r2SCAN+rVV10 predicts that one He atom in Ga2O3 (amorphous) (at rest in the lowest-energy site of one cell, centered 2.72 Å from the nearest atom of the pristine glass, shortest contact He–O 2.76 Å) (remark: a learned potential made the glass) has a highest harmonic vibrational wavenumber of the guest in the rigid glass of 210 cm⁻¹, a harmonic wavenumber ν̃ of the 2nd highest guest mode in a rigid glass matrix of 170 cm⁻¹ and a harmonic wavenumber ν̃ of the 3rd highest guest mode in a rigid glass matrix of 110 cm⁻¹.

r2SCAN+rVV10 gives one N2 molecule in organosilicate glass (SiCOH) with CH2 as a quarter of its bridges (modelled as Si32C16O48H32) (at one cell's bottleneck, in a ring of 8 Si, 2 C and 6 O atoms, centred 1.65 Å from the nearest atom of the undisturbed glass, closest contact N to H 2.45 Å, at the transition state) (remark: the glass is a bond-switching model) a highest harmonic vibrational wavenumber of the guest in the rigid glass of 2490 cm⁻¹, a harmonic wavenumber ν̃ of the 2nd highest guest mode in a rigid glass matrix of 250 cm⁻¹, a harmonic wavenumber ν̃ of the 3rd highest guest mode in a rigid glass matrix of 230 cm⁻¹, a harmonic wavenumber ν̃ of the 4th highest guest mode in a rigid glass matrix of 120 cm⁻¹ and a harmonic wavenumber ν̃ of the 5th highest guest mode in a rigid glass matrix of 100 cm⁻¹.

r2SCAN+rVV10 predicts that one CO molecule in a-SiO2 with OH:Si = 1:6 (Si36O75H6 cell) (at the top of the barrier for crossing a ring of 6 Si and 6 O at one periodic cell's bottleneck, centred 1.93 Å from the nearest atom of the undisturbed structure, closest gas–glass contact C–O 2.47 Å) (remark: the glass is a bond-switching model) has a highest harmonic vibrational wavenumber of the guest in the rigid glass of 2110 cm⁻¹, a harmonic wavenumber ν̃ of the 2nd highest guest mode in a rigid glass matrix of 370 cm⁻¹, a harmonic wavenumber ν̃ of the 3rd highest guest mode in a rigid glass matrix of 300 cm⁻¹, a harmonic wavenumber ν̃ of the 4th highest guest mode in a rigid glass matrix of 250 cm⁻¹ and a harmonic wavenumber ν̃ of the 5th highest guest mode in a rigid glass matrix of 240 cm⁻¹.

r2SCAN+rVV10 gives one H2O molecule in amorphous SiC:H with a hydrogen content of 42 at.% (simulation cell Si40C44H60) (site of lowest insertion energy in one supercell, nearest atom of the unperturbed glass 2.45 Å from its center, tightest contact H–H 1.74 Å, thermal motion neglected) (remark: the glass is a bond-switching model) a highest harmonic vibrational wavenumber of the guest in the rigid glass of 3770 cm⁻¹, a harmonic wavenumber ν̃ of the 2nd highest guest mode in a rigid glass matrix of 3630 cm⁻¹, a harmonic wavenumber ν̃ of the 3rd highest guest mode in a rigid glass matrix of 1580 cm⁻¹, a harmonic wavenumber ν̃ of the 4th highest guest mode in a rigid glass matrix of 480 cm⁻¹, a harmonic wavenumber ν̃ of the 5th highest guest mode in a rigid glass matrix of 350 cm⁻¹ and a harmonic wavenumber ν̃ of the 6th highest guest mode in a rigid glass matrix of 280 cm⁻¹.

r2SCAN+rVV10 gives one N2 molecule in Al2SiO5 (amorphous) (transition-state structure in a ring of 3 Al, 3 Si and 6 O atoms at the bottleneck of a single cell, with a closest contact of 2.37 Å (N–O), centered 1.59 Å from the nearest atom in the unperturbed amorphous network) (remark: a learned potential made the glass; bonds of the glass change) a highest harmonic vibrational wavenumber of the guest in the rigid glass of 2430 cm⁻¹, a harmonic wavenumber ν̃ of the 2nd highest guest mode in a rigid glass matrix of 370 cm⁻¹, a harmonic wavenumber ν̃ of the 3rd highest guest mode in a rigid glass matrix of 320 cm⁻¹, a harmonic wavenumber ν̃ of the 4th highest guest mode in a rigid glass matrix of 290 cm⁻¹ and a harmonic wavenumber ν̃ of the 5th highest guest mode in a rigid glass matrix of 270 cm⁻¹.

r2SCAN+rVV10 gives one CH4 molecule in organosilicate glass (SiCOH) with CH3/Si = 1/3 (Si30C10O55H30 model) (TS at the bottleneck of a single cell, center 1.27 Å from the nearest atom of the guest-free glass, closest contact d(H···H) = 2.01 Å) (remark: the glass is a bond-switching model) a highest harmonic vibrational wavenumber of the guest in the rigid glass of 3180 cm⁻¹, a harmonic wavenumber ν̃ of the 2nd highest guest mode in a rigid glass matrix of 3170 cm⁻¹, a harmonic wavenumber ν̃ of the 3rd highest guest mode in a rigid glass matrix of 3140 cm⁻¹, a harmonic wavenumber ν̃ of the 4th highest guest mode in a rigid glass matrix of 3030 cm⁻¹, a harmonic wavenumber ν̃ of the 5th highest guest mode in a rigid glass matrix of 1550 cm⁻¹ and a harmonic wavenumber ν̃ of the 6th highest guest mode in a rigid glass matrix of 1540 cm⁻¹.

r2SCAN+rVV10 gives one H2 molecule in amorphous Si30B8O72 (borosilicate glass, 4 B : 15 Si) (transition-state structure in a ring of 6 Si, 2 B and 8 O atoms at the bottleneck of a single cell, with a closest contact of 2.11 Å (H–O), centered 2.05 Å from the nearest atom in the unperturbed amorphous network) (remark: the glass is a bond-switching model) a highest harmonic vibrational wavenumber of the guest in the rigid glass of 4470 cm⁻¹, a harmonic wavenumber ν̃ of the 2nd highest guest mode in a rigid glass matrix of 770 cm⁻¹, a harmonic wavenumber ν̃ of the 3rd highest guest mode in a rigid glass matrix of 400 cm⁻¹, a harmonic wavenumber ν̃ of the 4th highest guest mode in a rigid glass matrix of 330 cm⁻¹ and a harmonic wavenumber ν̃ of the 5th highest guest mode in a rigid glass matrix of 190 cm⁻¹.

r2SCAN+rVV10 predicts that one H2 molecule in fluorinated silicate glass (SiOF) containing 7 at.% F (Si36F8O68 cell) (at the top of the barrier for crossing a ring of 11 Si and 11 O at one periodic cell's bottleneck, centred 2.19 Å from the nearest atom of the undisturbed structure, closest gas–glass contact H–O 2.29 Å) (remark: the glass is a bond-switching model) has a highest harmonic vibrational wavenumber of the guest in the rigid glass of 4420 cm⁻¹, a harmonic wavenumber ν̃ of the 2nd highest guest mode in a rigid glass matrix of 620 cm⁻¹, a harmonic wavenumber ν̃ of the 3rd highest guest mode in a rigid glass matrix of 470 cm⁻¹, a harmonic wavenumber ν̃ of the 4th highest guest mode in a rigid glass matrix of 310 cm⁻¹ and a harmonic wavenumber ν̃ of the 5th highest guest mode in a rigid glass matrix of 130 cm⁻¹.